{"compound": "trigonal Co₂AlSi₂", "space_group": "P3̄m1, #164", "system": "arsenic-for-cobalt substitution (AsCo), 8.33% As", "method": "r2SCAN+rVV10", "density of states N(E) averaged over approximately E_F ± 0.4 eV [states/eV per atom]": 0.256}
{"compound": "monoclinic Ba₂Mg₂Ga", "space_group": "C2/c, #15", "method": "PBEsol", "remark": "without LO-TO splitting", "highest phonon wavenumber at q = 0 (without LO–TO splitting) [cm-1]": 224}
{"compound": "tetragonal Ca₂Cu₄ZnGe₃", "space_group": "P4̄m2, #115", "system": "neutral interstitial carbon (Cᵢ), 30-atom cell", "method": "TM", "density of states N(E) averaged over approximately E_F ± 0.4 eV [states/eV per atom]": 0.373}
{"compound": "monoclinic SrZn₄O₅", "space_group": "C2/m, #12", "method": "rigid-ion Morse (force field)", "Debye temperature (elastic) [K]": 476.6}
{"compound": "tetragonal BaRhPtIn₂", "space_group": "P4/nmm, #129", "system": "(1 0 0)-oriented surface, 7.0 Å film", "method": "HISS+SOC", "density of states N(E) averaged over approximately E_F ± 0.2 eV [states/eV per atom]": 0.350}
{"compound": "monoclinic Cs₂Zn₂STe₂", "space_group": "C2/m, #12", "system": "(1 1 0)-oriented surface, 8.2 Å film", "method": "HSE06", "calculated band gap [eV]": 3.00}
{"compound": "TiNbCo6", "space_group": "Fm-3m", "system": "Zr substituting for Ti, 1 in 4", "method": "PBEsol", "energy of substitution [eV]": 0.44}
{"compound": "tetragonal Ti₅Ga₁₁", "space_group": "P4mm, #99", "method": "PBEsol", "density of states N(E) averaged over approximately E_F ± 0.4 eV [states/eV per atom]": 0.407, "arithmetic mean of the Voigt and Reuss shear moduli [GPa]": 73.89, "E_Hill [GPa]": 182.4, "elastic tensor component C11 [GPa]": 206.3, "elastic tensor component C12 [GPa]": 73.05, "elastic tensor component C13 [GPa]": 65.57}